First-principles data

With ωB97X-D3(BJ), we obtain for gaseous TiCp(OH)2⁺ (singlet, cation of: (cyclopentadienyl)dihydroxotitanium) a shortest centre–ligand Ti–C bond distance of 2.290 angstrom, a longest Ti–C distance from the central atom to a ligand of 2.319 angstrom, a distance from the titanium centre to a ligand oxygen atom of 1.750 angstrom, a Cp(centroid)–Ti–O angle of 124 deg and a θ(O–Ti–O) of 112 deg.
With ωB97X-D3(BJ), we obtain for gaseous TiCp(NH2)⁻ (doublet, anion of: amido(cyclopentadienyl)titanium) (remark: a ground state's spin is unsure; more diffuse functions might bind the anion more; the ion is at best metastable) a shortest centre–ligand Ti–C bond distance of 2.344 angstrom, a longest Ti–C distance from the central atom to a ligand of 2.477 angstrom, a Ti-N internuclear distance of 1.971 angstrom and a Cp(centroid)–Ti–N angle of 144 deg.
With ωB97X-D3(BJ), we obtain for gaseous Ti(MeCp)Cl3⁻ (doublet, anion of: trichloro(methylcyclopentadienyl)titanium) a shortest centre–ligand Ti–C bond distance of 2.324 angstrom, a longest Ti–C distance from the central atom to a ligand of 2.405 angstrom, a shortest centre–ligand Ti–Cl bond distance of 2.324 angstrom, a longest Ti–Cl distance from the central atom to a ligand of 2.360 angstrom, a smallest ∠(Cl–Ti–Cl) of 97 deg and a maximum bond angle θ(Cl-Ti-Cl) of 105 deg.
With ωB97X-D3(BJ), we obtain for gaseous Ti(C5Me5)(OMe)3⁺ (doublet, cation of: trimethoxo(pentamethylcyclopentadienyl)titanium) a shortest centre–ligand Ti–C bond distance of 2.447 angstrom, a longest Ti–C distance from the central atom to a ligand of 2.551 angstrom, a distance from the titanium centre to a ligand oxygen atom of 1.767 angstrom, a smallest C5Me5-Ti-O angle of 109 degrees, a largest C5Me5-Ti-O angle of 118 degrees and a smallest ∠(O–Ti–O) of 104 deg.